Fe3Mo5N8 in R3m
functional: r²SCAN
largest atom-resolved magnetic moment: 3.14 Bohr magnetons
J$_{s}$: 0.00 T

ScOsBe$_{2}$B$_{2}$ in Cmmm
functional: r²SCAN
largest atom-resolved magnetic moment: 0.24 Bohr magnetons
J$_{s}$: 0.00 T
abs(P(E$_{F}$)): 0.0 %
energy of the lowest non-ferromagnetic order relative to the ferromagnetic state: -3 meV per magnetic atom

FeRuSbO$_{6}$ in P4$_{2}$nm
functional: r2SCAN+U
largest atom-resolved magnetic moment: 4.00 Bohr magnetons
J$_{s}$: 0.00 T
energy of the lowest non-ferromagnetic order relative to the ferromagnetic state: -60 meV per magnetic atom

Li$_{2}$Mn$_{3}$F$_{12}$ in P-1
functional: r2SCAN+U
largest atom-resolved magnetic moment: 3.33 Bohr magnetons
J$_{s}$: 0.63 T
energy of the lowest non-ferromagnetic order relative to the ferromagnetic state: 3 meV per magnetic atom

LiFeF$_{4}$ in Cmc2$_{1}$
functional: r2SCAN+U
largest atom-resolved magnetic moment: 3.91 Bohr magnetons
J$_{s}$: 0.00 T
energy of the lowest non-ferromagnetic order relative to the ferromagnetic state: -55.1 meV per magnetic atom

Li$_{8}$Fe$_{3}$N$_{6}$ in P-4m2
functional: r²SCAN
largest atom-resolved magnetic moment: 3.19 Bohr magnetons
J$_{s}$: 0.00 T
abs(P(E$_{F}$)): 0.0 %
energy of the lowest non-ferromagnetic order relative to the ferromagnetic state: -530 meV per magnetic atom

MoCl$_{4}$ (molybdenum tetrachloride) in Cmmm
functional: r2SCAN+rVV10
largest atom-resolved magnetic moment: 1.36 Bohr magnetons
J$_{s}$: 0.19 T
abs(P(E$_{F}$)): 100 %
energy of the lowest non-ferromagnetic order relative to the ferromagnetic state: 5 meV per magnetic atom

U4C2N in R-3m
functional: r²SCAN
remark: the magnetic order is undecided
largest atom-resolved magnetic moment: 1.59 Bohr magnetons
J$_{s}$: 0.00 T
abs(P(E$_{F}$)): 0.0 %
energy of the lowest non-ferromagnetic order relative to the ferromagnetic state: -2.2 meV per magnetic atom